DFT results

| Compound | System | Functional | Remark | Result |
|---|---|---|---|---|
| amorphous In-Ga-Zn oxide (In:Ga:Zn = 2:1:1) | Ga atom (bonded to 4 O; 2.97 Å from the defect) at an O vacancy holding one H (charge +1; as H on metal; the missing O was bonded to 1 In, 1 Ga and 1 Zn; nearest metals Zn at 1.7 Å, In at 2.1 Å, Ga at 2.5 Å, Ga at 3.0 Å and Zn at 3.6 Å) | LAK on r2SCAN geometries | such values missed their lab check; a learned potential made the glass; includes a lasting rearrangement of the glass | ⁷¹Ga quadrupole coupling C_Q (eQV_zz/h) 30.1 MHz |
| a-GaZnO (Ga:Zn = 2:1) | Ga atom (bonded to 4 O at 1.80 to 1.89 Å) (the higher in coupling of 2 such), quenched, defect-free, sample ID 2 | r2SCAN with semicore states | such values missed their lab check; a learned potential made the glass; the sign means little, as η is near 1 | ⁷¹Ga quadrupole coupling C_Q (eQV_zz/h) -11.9 MHz |
| Ga₂O₃ in the amorphous phase | Ga atom (neighbours O at 1.88, 1.91, 1.94, 1.95 and 1.96 Å; nearest metal Ga at 2.83 Å; 2.47 Å from the defect) at interstitial H (charge +1; as a hydroxyl; nearest metals Ga at 2.4 Å, Ga at 2.5 Å, Ga at 3.0 Å, Ga at 3.3 Å and Ga at 3.4 Å) | HSE06 on r2SCAN geometries | such values missed their lab check; a learned potential made the glass | ⁷¹Ga quadrupole coupling C_Q (eQV_zz/h) 17.2 MHz; asymmetry parameter η of the electric field gradient tensor 0.50 |
| a-GaZnO (Ga:Zn = 1:1) | Ga atom (with a share of the trapped electrons; neighbours O at 1.85, 1.87 and 1.93 Å; nearest metal Ga at 2.38 Å; 4.27 Å from the defect) at interstitial H (charge -1; as a hydroxyl; nearest metals Ga at 2.2 Å, Ga at 2.4 Å, Zn at 2.4 Å, Zn at 2.6 Å and Zn at 2.7 Å) | HSE06 on r2SCAN geometries | such values missed their lab check; a learned potential made the glass; metals trap two of the electrons, and in HSE06 such forms are almost never as stable as charge +1; includes a lasting rearrangement of the glass | ⁷¹Ga quadrupole coupling C_Q (eQV_zz/h) -27.2 MHz; asymmetry parameter η of the electric field gradient tensor 0.26 |
| In-Ga-Zn oxide (amorphous, 1:3:6 metal atomic ratio) | Ga atom (bonded to 4 O; 3.88 Å from the defect) at interstitial H (charge -1; as a hydroxyl; nearest metals Zn at 2.3 Å, Zn at 2.4 Å, Ga at 2.4 Å, Zn at 2.7 Å and Zn at 2.9 Å) | HSE06 on r2SCAN geometries | such values missed their lab check; a learned potential made the glass; metals trap two of the electrons, and in HSE06 such forms are almost never as stable as charge +1 | ⁷¹Ga quadrupole coupling C_Q (eQV_zz/h) -12.4 MHz |
| InGaZnO₄ (amorphous, low density, 5.24 g/cm³) | Ga atom (bonded to 4 O at 1.83 to 1.90 Å), quenched, defect-free, sample ID 5 | r2SCAN with semicore states | such values missed their lab check; a learned potential made the glass | ⁷¹Ga quadrupole coupling C_Q (eQV_zz/h) 13.2 MHz |
| amorphous In-Ga-Zn oxide (In:Ga:Zn = 4:1:1) | Ga atom (with a share of the trapped electrons; neighbours O at 1.81, 1.87 and 1.93 Å; nearest metal In at 2.90 Å; 1.49 Å from the defect) at an O vacancy (charge 0; the missing O was bonded to 3 In and 1 Ga; nearest metals Ga at 1.5 Å, In at 1.8 Å, In at 2.3 Å, In at 2.8 Å and In at 3.8 Å) | HSE06 on r2SCAN geometries | such values missed their lab check; a learned potential made the glass | ⁷¹Ga quadrupole coupling C_Q (eQV_zz/h) -21.4 MHz; asymmetry parameter η of the electric field gradient tensor 0.71 |
| In-Ga-Zn oxide (amorphous, 1:3:2 metal atomic ratio) | Ga atom (bonded to 4 O; 3.04 Å from the defect) at an O vacancy holding one H (charge +1; as H on metal; the missing O was bonded to 1 Ga and 3 Zn; nearest metals Ga at 1.7 Å, Zn at 2.1 Å, Zn at 2.1 Å, Zn at 2.3 Å and Ga at 3.0 Å) | LAK on r2SCAN geometries | such values missed their lab check; a learned potential made the glass | ⁷¹Ga quadrupole coupling C_Q (eQV_zz/h) 15.6 MHz |
| In-Ga-Zn oxide (amorphous, 2:2:1 metal atomic ratio) | Ga atom (bonded to 4 O at 1.83 to 1.89 Å), quenched, defect-free, sample ID 1 | r2SCAN with semicore states | such values missed their lab check; a learned potential made the glass | ⁷¹Ga quadrupole coupling C_Q (eQV_zz/h) -7.9 MHz |
| In-Ga-Zn oxide (amorphous, 4:2:3 metal atomic ratio) | Ga atom (bonded to 4 O; 3.76 Å from the defect) at an O vacancy holding two H (charge 0; as two H on metals; the missing O was bonded to 2 In and 2 Ga; nearest metals Ga at 1.7 Å, Ga at 2.2 Å, In at 2.4 Å, In at 2.4 Å and Zn at 3.6 Å) | r²SCAN | such values missed their lab check; a learned potential made the glass | ⁷¹Ga quadrupole coupling C_Q (eQV_zz/h) -6.2 MHz; asymmetry parameter η of the electric field gradient tensor 0.24 |
| amorphous In-Ga-Zn oxide (In:Ga:Zn = 10:1:1) | Ga atom (bonded to 5 O; 3.70 Å from the defect) at interstitial H (charge -1; as a hydroxyl; nearest metals In at 2.6 Å, In at 2.7 Å, In at 2.7 Å, In at 2.8 Å and In at 2.9 Å) | HSE06 on r2SCAN geometries | such values missed their lab check; a learned potential made the glass; it may ionize in a larger cell; metals trap two of the electrons, and in HSE06 such forms are almost never as stable as charge +1 | ⁷¹Ga quadrupole coupling C_Q (eQV_zz/h) 15.5 MHz |
| In-Ga-Zn oxide (amorphous, 3:1:1 metal atomic ratio) | Ga atom (neighbours O at 1.82, 1.84 and 1.94 Å; H at 1.56 Å; nearest metal In at 3.05 Å; 1.56 Å from the defect) at interstitial H (charge -1; as H on metal; nearest metals Ga at 1.6 Å, Ga at 2.1 Å, Ga at 3.1 Å, In at 3.2 Å and In at 3.2 Å) | HSE06 on r2SCAN geometries | such values missed their lab check; a learned potential made the glass; usually not the lowest form at this charge | ⁷¹Ga quadrupole coupling C_Q (eQV_zz/h) 25.2 MHz; asymmetry parameter η of the electric field gradient tensor 0.58 |
| In-Ga-Zn oxide (amorphous, 3:1:2 metal atomic ratio) | Ga atom (bonded to 4 O; 3.80 Å from the defect) at an O vacancy holding one H (charge -1; as H on metal; the missing O was bonded to 3 In; nearest metals In at 1.5 Å, In at 2.2 Å, Ga at 2.5 Å, In at 2.7 Å and In at 3.5 Å) | HSE06 on r2SCAN geometries | such values missed their lab check; a learned potential made the glass; it may ionize in a larger cell; metals trap two of the electrons, and in HSE06 such forms are almost never as stable as charge +1; includes a lasting rearrangement of the glass; the sign means little, as η is near 1 | ⁷¹Ga quadrupole coupling C_Q (eQV_zz/h) -18.4 MHz |
| In-Ga-Zn oxide (amorphous, 3:2:1 metal atomic ratio) | Ga atom (bonded to 4 O; 3.51 Å from the defect) at interstitial H (charge -1; as a hydroxyl; nearest metals In at 2.6 Å, In at 2.7 Å, In at 2.9 Å, In at 2.9 Å and Ga at 3.2 Å) | HSE06 on r2SCAN geometries | such values missed their lab check; a learned potential made the glass; it may ionize in a larger cell; metals trap two of the electrons, and in HSE06 such forms are almost never as stable as charge +1 | ⁷¹Ga quadrupole coupling C_Q (eQV_zz/h) -8.9 MHz |
| In-Ga-Zn oxide (amorphous, 1:1:2 metal atomic ratio) | Ga atom (bonded to 4 O at 1.82 to 1.90 Å), quenched, defect-free, sample ID 6 | r²SCAN | such values missed their lab check; a learned potential made the glass | ⁷¹Ga quadrupole coupling C_Q (eQV_zz/h) -23.2 MHz; asymmetry parameter η of the electric field gradient tensor 0.55 |
| a-GaZnO (Ga:Zn = 5:1) | Ga atom (bonded to 4 O; 2.47 Å from the defect) at an O vacancy holding two H (charge +2; as one H on metal and a hydroxyl; the missing O was bonded to 3 Ga; nearest metals Ga at 1.8 Å, Ga at 1.9 Å, Ga at 2.2 Å, Ga at 3.4 Å and Ga at 3.7 Å) | LAK on r2SCAN geometries | such values missed their lab check; a learned potential made the glass | ⁷¹Ga quadrupole coupling C_Q (eQV_zz/h) -18.8 MHz |
| amorphous In-Ga-Zn oxide (In:Ga:Zn = 2:3:1) | Ga atom (bonded to 5 O; 2.58 Å from the defect) at interstitial H (charge +1; as a hydroxyl; nearest metals Ga at 2.6 Å, Zn at 2.6 Å, Ga at 2.6 Å, Ga at 2.9 Å and Ga at 3.3 Å) | r²SCAN | such values missed their lab check; a learned potential made the glass; the sign means little, as η is near 1 | ⁷¹Ga quadrupole coupling C_Q (eQV_zz/h) -18.7 MHz; asymmetry parameter η of the electric field gradient tensor 0.90 |
| In-Ga-Zn oxide (amorphous, 1:2:1 metal atomic ratio) | Ga atom (bonded to 5 O at 1.83 to 2.25 Å), quenched, defect-free, sample ID 3 | LAK on r2SCAN geometries | such values missed their lab check; a learned potential made the glass | ⁷¹Ga quadrupole coupling C_Q (eQV_zz/h) -25.8 MHz |
| a-InGaO (In:Ga = 3:1) | Ga atom (with a share of the trapped electrons; neighbours O at 1.83, 1.88 and 2.03 Å; nearest metal In at 2.70 Å; 2.69 Å from the defect) at an O vacancy holding one H (charge -1; as H on metal; the missing O was bonded to 1 In and 2 Ga; nearest metals Ga at 1.8 Å, In at 2.0 Å, Ga at 2.7 Å, Ga at 3.0 Å and Ga at 3.5 Å) | LAK on r2SCAN geometries | such values missed their lab check; a learned potential made the glass; it may ionize in a larger cell; metals trap two of the electrons, and in HSE06 such forms are almost never as stable as charge +1 | ⁷¹Ga quadrupole coupling C_Q (eQV_zz/h) 23.6 MHz; asymmetry parameter η of the electric field gradient tensor 0.32 |
| amorphous In-Ga oxide (In:Ga = 1:5) | Ga atom (bonded to 4 O; 3.83 Å from the defect) at an O vacancy holding one H (charge +1; as H on metal; the missing O was bonded to 3 Ga; nearest metals Ga at 2.0 Å, Ga at 2.2 Å, Ga at 2.7 Å, Ga at 3.0 Å and Ga at 3.3 Å) | r²SCAN | such values missed their lab check; a learned potential made the glass; includes a lasting rearrangement of the glass | ⁷¹Ga quadrupole coupling C_Q (eQV_zz/h) -19.1 MHz; asymmetry parameter η of the electric field gradient tensor 0.20 |
| a-InGaO (In:Ga = 1:2) | Ga atom (bonded to 4 O at 1.83 to 1.88 Å), quenched, defect-free, sample ID 2 | r2SCAN with semicore states | such values missed their lab check; a learned potential made the glass | ⁷¹Ga quadrupole coupling C_Q (eQV_zz/h) 14.0 MHz |
| a-GaZnO (Ga:Zn = 1:2) | Ga atom (bonded to 4 O; 3.67 Å from the defect) (the lower in coupling of 2 such) at an O vacancy holding one H (charge -1; as H on metal; the missing O was bonded to 2 Ga and 2 Zn; nearest metals Ga at 1.8 Å, Zn at 2.6 Å, Zn at 2.8 Å, Zn at 3.3 Å and Zn at 3.4 Å) | LAK on r2SCAN geometries | such values missed their lab check; a learned potential made the glass; metals trap two of the electrons, and in HSE06 such forms are almost never as stable as charge +1; includes a lasting rearrangement of the glass | ⁷¹Ga quadrupole coupling C_Q (eQV_zz/h) -11.3 MHz |